[r²SCAN] Zn₂Pd (Cmm2): closest Pd–Zn contact distance = 2.54 Å, Zn–Zn nearest-neighbor distance = 2.62 Å
[r2SCAN+U] MnPO4 (C2/c): closest P–O contact distance = 1.50 Å, closest Mn–O contact distance = 1.83 Å
[r2SCAN+rVV10] YSmO₂Br₂ (P4mm): closest Y–O contact distance = 2.23 Å, closest Sm–O contact distance = 2.28 Å, closest Sm–Br contact distance = 3.17 Å, closest Y–Br contact distance = 3.19 Å
[r²SCAN] ZnCu₂Zr₃ (Cmmm): closest Zr–Cu contact distance = 2.75 Å, closest Zr–Zn contact distance = 2.85 Å